Computed values

At the r2SCAN level, LiGa in Fd-3m shows an elastic constant (C11) of 87.2 GPa, an elastic constant (C12) of 33.1 GPa and an elastic constant (C44) of 61.0 GPa. According to r2SCAN, Cu2CaSiSe4 in No. 121 has an electron density of states mass of 0.19 m_e, an effective density of conduction states at 300 K of 2.1e+18 per cm³, a distance to the next conduction band of 0.40 eV, a hole mass of 0.84 m_e, a hole density of states mass of 1.3 m_e and an effective density of valence states at 300 K of 3.7e+19 per cm³. According to r2SCAN, Ta3As in C2/c has a resistivity times mean free path along worst axis of 42.5 ×10⁻¹⁶ Ω m². According to r2SCAN, In2AuCa6 in No. 136 has a plasma frequency of 1.72 eV, a rms Fermi velocity of 3.38 ×10⁵ m/s, a resistivity times mean free path of 59.4 ×10⁻¹⁶ Ω m², a lowest plasma frequency of 1.26 eV, a highest plasma frequency of 1.91 eV and a resistivity times mean free path along best axis of 50.9 ×10⁻¹⁶ Ω m². At the r2SCAN level, AuTaHf2 in No. 123 shows a resistivity times mean free path along worst axis of 16.1 ×10⁻¹⁶ Ω m². According to r²SCAN+rVV10, UPaPbS6 in No. 163 has an electron effective mass of 30.00 electron masses. According to r2SCAN, Zn8AgMg3 in No. 156 (remark: metallic, and in good metals electrons carry most of the heat) has a bulk over shear modulus of 1.82, a longitudinal sound speed of 4.76 km/s, a transverse sound speed of 2.68 km/s, a mean sound speed of 2.98 km/s, a Debye temperature of 354 K and a minimum lattice thermal conductivity of 0.90 W/(m K). According to r2SCAN, Ni2LaSi2 in No. 129 (remark: metallic, and in good metals electrons carry most of the heat) has a bulk over shear modulus of 2.03, a longitudinal sound speed of 5.75 km/s, a transverse sound speed of 3.13 km/s, a mean sound speed of 3.49 km/s, a Debye temperature of 412 K and a minimum lattice thermal conductivity of 1.0 W/(m K).